DFT results

r2SCAN predicts that a (100)-oriented GdNaO4Ti surface [Pbcm] has a surface energy σ of 0.46 J/m².

r2SCAN gives a (10-10)-oriented AlN2Ta surface [P6_3/mmc] a surface energy σ of 2.42 J/m².

r2SCAN+rVV10 predicts that the (100) surface of HgBe2Te3 [Pmn21] has a surface energy σ of 0.35 J/m².

r2SCAN predicts that the (100) surface of TaW2B2 [P4/mbm] has a surface energy σ of 3.05 J/m².

r2SCAN+rVV10 gives the (101) surface of Mg4Sc5In3S16 [P2] a surface energy σ of 1.05 J/m².

r2SCAN predicts that the (201) surface of V3O [C2/m] has a surface energy σ of 2.00 J/m².

r2SCAN gives a (101)-oriented Ni5Pt4 surface [I4/mmm] a surface energy σ of 2.10 J/m².

PBEsol gives the (100) surface of NaReO3 [Pm-3m] a surface energy σ of 1.26 J/m².